{"formula": "amorphous Si70Al24La6 oxynitride with 16% N", "xc": "HSE06 hybrid DFT", "remark": "a learned potential made the glass", "computed gap with tail states [eV]": 4.85}
{"formula": "a-(Al2O3)0.394(SiO2)0.54(Ta2O5)0.066", "xc": "r2SCAN meta-GGA", "remark": "a learned potential made the glass", "computed gap with tail states [eV]": 3.92}
{"formula": "amorphous Si51Mg40Ta9 oxide", "xc": "HSE06 hybrid DFT", "remark": "a learned potential made the glass", "computed gap with tail states [eV]": 5.46}
{"formula": "a-Al0.56Si0.44O1.008N0.474", "xc": "HSE06 hybrid DFT", "remark": "a learned potential made the glass", "computed gap with tail states [eV]": 4.32}
{"formula": "a-Si0.7Al0.24La0.06O1.003N0.564", "xc": "r2SCAN meta-GGA", "remark": "a learned potential made the glass", "computed gap with tail states [eV]": 3.26}
{"formula": "amorphous Si oxynitride with 35% N", "xc": "r2SCAN meta-GGA", "remark": "a learned potential made the glass", "computed gap with tail states [eV]": 3.90}
{"formula": "a-(Al2O3)0.515(SiO2)0.485", "xc": "HSE06 hybrid DFT", "remark": "a learned potential made the glass", "computed gap with tail states [eV]": 5.41}
{"formula": "a-Si0.78Y0.22O1.108N0.521", "xc": "HSE06 hybrid DFT", "remark": "a learned potential made the glass", "computed gap with tail states [eV]": 4.67}
{"formula": "amorphous Si83Sc17 oxynitride with 25% N", "xc": "HSE06 hybrid DFT", "remark": "a learned potential made the glass", "computed gap with tail states [eV]": 4.42}
{"formula": "glassy silicon tantalum oxynitride (Ta/(Si+Ta) = 0.36, N/(N+O) = 0.34)", "xc": "r2SCAN meta-GGA", "remark": "a learned potential made the glass", "computed gap with tail states [eV]": 2.34}
{"formula": "a-(SiO2)0.684(La2O3)0.316", "xc": "HSE06 hybrid DFT", "remark": "a learned potential made the glass", "computed gap with tail states [eV]": 5.66}
{"formula": "a-(SiO2)0.824(Al2O3)0.141(La2O3)0.035", "xc": "HSE06 hybrid DFT", "remark": "a learned potential made the glass", "computed gap with tail states [eV]": 5.84}
{"formula": "amorphous Si57Sc29Mg14 oxide", "xc": "HSE06 hybrid DFT", "remark": "a learned potential made the glass", "computed gap with tail states [eV]": 5.61}
{"formula": "amorphous Si43La35Ta22 oxide", "xc": "HSE06 hybrid DFT", "remark": "a learned potential made the glass", "computed gap with tail states [eV]": 5.36}
{"formula": "amorphous Al53Si40La7 oxide", "xc": "HSE06 hybrid DFT", "remark": "a learned potential made the glass", "computed gap with tail states [eV]": 5.40}
{"formula": "a-Si0.61Ta0.39O1.238N0.638", "xc": "HSE06 hybrid DFT", "remark": "a learned potential made the glass", "computed gap with tail states [eV]": 3.32}